Task: estimate the HSE06 result for ceria (CeO$_2$) [#225].
Answer: computed band gap 3.49 eV
As measured, it has a band gap of 3.2 eV (cubic).